Simulation summary

We ran r2SCAN meta-GGA on the (015) surface of Nd2CoC (space group Immm) and found that its work function is 2.92 eV.
We ran r2SCAN+rVV10 on monoclinic Nb<sub>5</sub>Mo (space group #12) and found that its net magnetic moment μ is 0.00 μB per atom.
When rhombohedral AgRhS<sub>2</sub> (space group #160) is calculated with the Wannier-Mott model (on r2SCAN's masses and permittivity) (remark: by the Wannier-Mott model), the calculated exciton binding energy E<sub>b</sub> accounted for in the optical band gap is 0.01 eV.
When CsDyZnTe3 (space group Cmcm) is calculated with r2SCAN meta-GGA, the formation enthalpy is -1.32 eV atom⁻¹.
When the (0 0 1) surface of triclinic Mo<sub>9</sub>Ni<sub>7</sub>P<sub>6</sub> (space group #2) is calculated with r2SCAN meta-GGA, the E<sub>ads</sub>(H) from r2SCAN is -0.939 eV, the CO adsorption energy using the regularized-restored SCAN (r²SCAN) functional is -2.28 eV and the atomic hydrogen adsorption energy minus CO adsorption energy from the r²SCAN meta-GGA is 1.34 eV.
When rhombohedral CoMnN<sub>2</sub> (space group #160) is calculated with r2SCAN meta-GGA, the maximum on-site magnetic moment is 2.06 μ_B, the saturation magnetization is 0.00 T and the absolute value of the spin polarization at E<sub>F</sub> is 65 %.
We ran r2SCAN+rVV10 on hexagonal CaIn<sub>3</sub> (space group #194) and found that its density ρ is 6.29 g/cc, its decomposition energy (negative if stable) is 40 meV atom⁻¹, its cohesive energy E<sub>c</sub> is 2.95 eV atom⁻¹ and its DOS at the Fermi level is 0.37 per eV per atom.
When double perovskite Sr<sub>2</sub>LuBiO<sub>6</sub> is calculated with the study of doping limits (r2SCAN, against HSE06's band edges), the n-type doping limit below the conduction band minimum is 0.60 eV and the p-type doping limit above the VBM is 1.34 eV.